Simulation summary

We ran r2SCAN+rVV10 on the reaction GeCl2(g) → GeCl2* (addition to dangling bonds; the Ge atom bridges the two sites) at two neighbouring rebonded atoms at a step's foot (bare Si and bare Si) on clean vicinal Si(001)-2×1 with rebonded SB steps (4.73 nm² simulation cell) (remark: a structure isn't fully relaxed; the steps were kept buckled, though a level form with spins is lower in some methods) and found that its zero-point correction to the reaction energy (from the separated reactants to the product) is 0.06 eV.